{"compound": "orthorhombic Pd8Bi2P", "space_group": "Immm", "method": "r²SCAN", "absorption of a small sphere in water (400 to 700 nm) [μm²/μm³]": 19, "absorption of a small sphere in water (700 to 1350 nm) [μm²/μm³]": 5.1}
{"compound": "cubic Rb2UNbO6", "space_group": "Fm-3m", "method": "r2SCAN+U shifted to the HSE06 gap", "onset of direct absorption at 10 per μm [eV]": 4.54, "direct absorption at 589 nm [per μm]": 0.00, "efficiency of an ideal solar cell 0.5 μm thick by direct absorption [%]": 0.2}
{"compound": "trigonal NaTlThCl6", "space_group": "P-31c", "method": "r2SCAN+rVV10", "hole mass (in the ab plane) [m_e]": 1.1, "hole mass (along c) [m_e]": 0.82}
{"compound": "orthorhombic MgPd4Sb", "space_group": "Cmmm", "method": "r²SCAN", "states at Fermi level with spin-orbit coupling [per eV per atom]": 0.32}
{"compound": "orthorhombic Sc2Fe3Si", "space_group": "Amm2", "method": "r²SCAN", "magnetisation [T]": 0.69, "spin polarisation at Fermi level [%]": -21}
{"compound": "Heusler Co2MnSn", "system": "Sn-119 Moessbauer spectrometry", "method": "r²SCAN", "isomer shift against CaSnO3 or SnO2 (Sn) [mm/s]": 1.21, "quadrupole splitting (Sn) [mm/s]": 0.00}
{"compound": "monoclinic C10H10CdCl2N2", "space_group": "P2_1/c", "method": "r2SCAN+rVV10", "bulk over shear modulus": 2.69, "longitudinal sound speed [km/s]": 3.31, "transverse sound speed [km/s]": 1.65, "mean sound speed [km/s]": 1.85, "Debye temperature [K]": 246, "minimum lattice thermal conductivity [W/(m K)]": 0.73}
{"compound": "orthorhombic Na4SrCl6", "space_group": "Cmcm", "method": "r²SCAN", "electron mass (along a) [m_e]": 0.42, "electron mass (along c) [m_e]": 0.57, "electron mass (along b) [m_e]": 0.59}
{"compound": "monoclinic calcium metagermanate", "space_group": "C2/c", "method": "r²SCAN", "electrons per atom (filled shells, Ge 4s)": 0.6, "band centre from the valence band top (filled shells, Ge 4s) [eV]": -7.09, "electrons per atom (filled shells, Ge 4p)": 1.0, "band centre from the valence band top (filled shells, Ge 4p) [eV]": -3.62, "electrons per atom (filled shells, O 2p)": 5.1, "band centre from the valence band top (filled shells, O 2p) [eV]": -1.85}
{"compound": "monoclinic Mg2Pd5", "space_group": "C2/c", "method": "r²SCAN", "mean Bader basin volume (Mg) [Å³]": 5.5, "mean Bader basin volume (Pd) [Å³]": 19.2}
{"compound": "Bi3SBr7", "space_group": "P3m1", "method": "r2SCAN+rVV10", "mean Bader basin volume (Bi) [Å³]": 22.2, "mean Bader basin volume (S) [Å³]": 32.1, "mean Bader basin volume (Br) [Å³]": 38.1}
{"compound": "orthorhombic Ru6Al5P", "space_group": "Immm", "method": "r²SCAN", "remark": "metallic, and in good metals electrons carry most of the heat", "bulk over shear modulus": 1.91, "longitudinal sound speed [km/s]": 6.90, "transverse sound speed [km/s]": 3.83, "mean sound speed [km/s]": 4.27, "Debye temperature [K]": 541, "minimum lattice thermal conductivity [W/(m K)]": 1.5}